CsCl-type HfRh
functional: r²SCAN+rVV10
mass density: 13.71 g/cm3
energy above the convex hull of competing phases: 66 meV per atom
cohesive energy: 7.13 eV atom⁻¹
total density of states (TDOS) at E_F: 0.86 per eV per atom

orthorhombic LiMnO2
functional: r²SCAN+U
net magnetization: 0.00 μ_B/atom